DFT results

- GaZn3Ba [I4mm], (100)-oriented surface, 9.0 Å thick film: r2SCAN+D3(BJ)-ATM+SOC electron work function 3.42 eV